Simulation summary

TiSe2 (space group P42/nmc, no. 137) (under an applied pressure of 8 GPa) was studied in LDA (remark: doubtful), where its density of states within about 0.2 eV of the Fermi energy equals 0.322 states/eV per atom.